According to r2SCAN, a PKA on the Ga sublattice of As2 Ga1 In1 (zinc blende with CuAu-type order, bonded to 4 As, 144-atom cell at 0 K, knock-on along [0.79 -1 -0.08], 30° off the nearest bond, miss distance 0.6 Å at the Ga atom 4.1 Å ahead, one trajectory, 13.1 eV recoil) (remark: not checked against measurements) has an excess potential energy ΔE_pot over the pristine lattice at the trajectory's highest-energy snapshot of 10.44 eV.